Calculated properties

Compound  System  Functional  Remark  ΔG_rxn (25 °C, each gas at 1 bar) [eV]  ΔG_rxn (400 °C, each gas at 1 bar) [eV]  ΔG_rxn (900 °C, each gas at 1 bar) [eV]
densified amorphous SiO2  reaction Si-O + HCl → Si-Cl + H-O of one molecule with one Si-O bond, at one 1.64 Å bond picked for a low transition state, with the attacked Si bonded to 4 O, and the leaving O to 2 Si at an angle of 133° to the bond  r2SCAN+rVV10  this method missed its lab check on reaction energies; the glass is a bond-switching model  0.93  1.50  2.23
amorphous GeSe2  reaction Se-Se + CH3OH → Se-OCH3 + H-Se of one molecule with one Se-Se bond, at one 2.38 Å bond picked for a low transition state, with the attacked Se bonded to 1 Ge and 1 Se, and the leaving Se to 1 Ge and 1 Se at an angle of 96° to the bond  r2SCAN+rVV10  this method missed its lab check on reaction energies; a learned potential made the glass; counted from a lower form of the glass  1.37  2.01  2.81
Hf2Si2O5N2 (amorphous)  reaction Hf-O + HBr → Hf-Br + H-O of one molecule with one Hf-O bond, for one representative 1.97 Å Hf–O bond, attacked Hf coordinated by 4 O and 2 N, leaving O by 2 Hf, Hf–O–Hf angle 132°  r2SCAN+rVV10  this method missed its lab check on reaction energies; a learned potential made the glass; other bonds change too; the search is unsure in glasses with a metal; the molecule falls apart with no barrier; the attacked bond doesn't fully break  1.52  2.15  2.96
InGaZnO4 (amorphous)  reaction Zn-O + HBr → Zn-Br + H-O of one molecule with one Zn-O bond, at one 1.97 Å bond picked for a low product, with the attacked Zn bonded to 4 O, and the leaving O to 2 Zn and 2 In at angles of 84°, 113° and 166° to the bond  r2SCAN+rVV10  this method missed its lab check on reaction energies; a learned potential made the glass; other bonds change too; the search is unsure in glasses with a metal; the molecule falls apart with no barrier; the attacked bond doesn't fully break  -0.32  0.30  1.11